Simulation summary

Task: estimate the r2SCAN+rVV10 result for a-Zn0.52Si0.3Ga0.12Al0.06O1.39 (remark: a learned potential made the glass).
Answer: density 4.173 g/cm³, Young's modulus 87.8 GPa, mean coordination of the cations 4.15, mean bond length 1.855 Å and formation energy -2.26 eV/atom

Q: What does r2SCAN with HSE06's shift give for a-Ge–Te–Se (30 at.% Ge, 40 at.% Te and 30 at.% Se) (remark: a learned potential made the glass)?
A: The refractive index at 1550 nm is 3.467.

Q: What does r2SCAN+D3 give for a-As–S (60 at.% As and 40 at.% S) (remark: a learned potential made the glass)?
A: The formation energy is 0.00230 eV/atom.

Task: estimate the r2SCAN+rVV10 result for a-Si–B–C–N (24 at.% Si, 10 at.% B, 52 at.% C and 14 at.% N, density 2.998 g/cm³) (remark: a learned potential made the glass).
Answer: Young's modulus 344 GPa, mean coordination 3.65, mean bond length 1.685 Å, formation energy 0.0665 eV/atom and pressure 8.5 GPa

Task: estimate the r2SCAN+rVV10 result for amorphous boron yttrium silicon aluminum oxynitride (Y/(B+Y+Si+Al) = 0.3, Si/(B+Y+Si+Al) = 0.19, Al/(B+Y+Si+Al) = 0.17, N/(N+O) = 0.05) (remark: a learned potential made the glass).
Answer: density 3.519 g/cm³, Young's modulus 92.6 GPa, mean coordination of the cations 4.60, mean bond length 1.913 Å and formation energy -3.07 eV/atom

Task: estimate the a learned potential result for amorphous silicon tantalum lanthanum oxynitride (Ta/(Si+Ta+La) = 0.35, La/(Si+Ta+La) = 0.3, N/(N+O) = 0.4).
Answer: density 6.062 g/cm³, number density 69.84 atoms/nm³ and mean coordination of the cations 5.477

Task: estimate the r²SCAN result for amorphous Si24Te76 (remark: a learned potential made the glass).
Answer: static dielectric constant 13.4

Q: What does r²SCAN give for a-Hf0.83Ta0.12La0.05O2.04 (remark: a learned potential made the glass)?
A: The static dielectric constant is 20.0.

Task: estimate the r²SCAN result for a-Si0.38Y0.37B0.25O1.69 (remark: a learned potential made the glass).
Answer: static dielectric constant 8.78

Q: What does r²SCAN give for amorphous hafnium lutetium oxynitride (Lu/(Hf+Lu) = 0.39, N/(N+O) = 0.5) (remark: a learned potential made the glass)?
A: The static dielectric constant is 23.3.

Task: estimate the r²SCAN result for W0.67B0.33 metallic glass (remark: a learned potential made the glass).
Answer: density 16.35 g/cm³, mean coordination 11.7, mean bond length 2.633 Å and formation energy 0.0680 eV/atom

Task: estimate the r²SCAN result for a-Si0.52Y0.35Al0.13O1.76 (remark: a learned potential made the glass).
Answer: static dielectric constant 9.84

Q: What does r2SCAN with HSE06's shift give for a-Si0.66Al0.23B0.11O1.83 (remark: a learned potential made the glass)?
A: The calculated Tauc gap is 7.13 eV and the refractive index at 633 nm is 1.496.

Q: What does r2SCAN+rVV10 give for amorphous silicon boron oxynitride (B/(Si+B) = 0.35, N/(N+O) = 0.2) (remark: a learned potential made the glass)?
A: The density is 2.263 g/cm³, the Young's modulus is 79.1 GPa, the mean coordination of the cations is 3.61, the mean bond length is 1.576 Å and the formation energy is -2.40 eV/atom.

Q: What does r2SCAN+rVV10 give for a-Zr0.5Ti0.35Bi0.15O1.925 (remark: a learned potential made the glass)?
A: The density is 5.583 g/cm³, the Young's modulus is 116 GPa, the mean coordination of the cations is 6.17, the mean bond length is 2.103 Å and the formation energy is -3.25 eV/atom.

Q: What does r2SCAN with HSE06's shift give for a-Sn0.15Ge0.4Sb0.15S0.3 (remark: a learned potential made the glass)?
A: The refractive index at 1550 nm is 4.629.

Q: What does r²SCAN give for amorphous 75SiO₂–15.6K₂O–9.4Na₂O (mol%) (remark: a learned potential made the glass)?
A: The static dielectric constant is 5.60.

Task: estimate the r2SCAN with HSE06's shift result for a-Zr0.59Ti0.23Bi0.18O1.91 (remark: a learned potential made the glass).
Answer: calculated Tauc gap 4.11 eV and refractive index at 633 nm 2.293

Q: What does r²SCAN give for amorphous Si41B34Na25 oxide (remark: a learned potential made the glass)?
A: The static dielectric constant is 5.17.

Task: estimate the r²SCAN result for a-H-Si-C-N (23 at.% Si, 15 at.% C and 12 at.% N, balance H, density 2.273 g/cm³) (remark: a learned potential made the glass).
Answer: static dielectric constant 7.60

Task: estimate the r2SCAN with HSE06's shift result for a-Ge0.07Sb0.35Se0.08S0.5 (remark: a learned potential made the glass).
Answer: refractive index at 1550 nm 2.750

Task: estimate the r²SCAN result for Co0.53Fe0.27B0.2 metallic glass (remark: a learned potential made the glass).
Answer: density 7.996 g/cm³, mean coordination 12.2, mean bond length 2.426 Å and formation energy 0.00582 eV/atom

Q: What does r²SCAN give for amorphous tantalum silicon magnesium oxynitride (Si/(Ta+Si+Mg) = 0.35, Mg/(Ta+Si+Mg) = 0.2, N/(N+O) = 0.4) (remark: a learned potential made the glass)?
A: The calculated gap with tail states is 2.49 eV.

Task: estimate the r²SCAN result for amorphous Si89Zr11 oxynitride with 20% N (remark: a learned potential made the glass).
Answer: static dielectric constant 6.22

Q: What does r2SCAN with HSE06's shift give for a-As0.38Se0.29S0.33 (remark: a learned potential made the glass; this method failed a lab check: Tauc gap, between like materials)?
A: The calculated Tauc gap is 1.89 eV.

Q: What does r2SCAN with HSE06's shift give for amorphous silicon zirconium boron oxynitride (Zr/(Si+Zr+B) = 0.16, B/(Si+Zr+B) = 0.08, N/(N+O) = 0.6) (remark: a learned potential made the glass)?
A: The calculated Tauc gap is 3.65 eV and the refractive index at 633 nm is 1.954.

Q: What does r²SCAN give for amorphous Ta57Ti28W15 oxide (remark: a learned potential made the glass)?
A: The static dielectric constant is 20.0.

Task: estimate the r2SCAN with HSE06's shift result for amorphous silicon lanthanum calcium oxynitride (La/(Si+La+Ca) = 0.38, Ca/(Si+La+Ca) = 0.1, N/(N+O) = 0.2) (remark: a learned potential made the glass).
Answer: calculated Tauc gap 4.66 eV and refractive index at 633 nm 1.892

Task: estimate the r2SCAN+rVV10 result for a-Ge0.16Sb0.45Se0.21S0.18 (remark: a learned potential made the glass).
Answer: density 5.095 g/cm³, Young's modulus 27.7 GPa, mean coordination 2.84, mean bond length 2.628 Å and formation energy -0.0709 eV/atom

Task: estimate the HSE result for amorphous Si60La30Al10 oxide (remark: a learned potential made the glass).
Answer: calculated gap with tail states 5.77 eV

Task: estimate the r2SCAN with HSE06's shift result for a-Sb0.41Te0.31Se0.23S0.05 (remark: a learned potential made the glass; this method failed a lab check: Tauc gap, between like materials).
Answer: calculated Tauc gap 0.984 eV

Task: estimate the r2SCAN+rVV10 result for amorphous Ti68Bi32 oxide (remark: a learned potential made the glass).
Answer: density 5.853 g/cm³, Young's modulus 87.5 GPa, mean coordination of the cations 5.69, mean bond length 2.078 Å and formation energy -2.76 eV/atom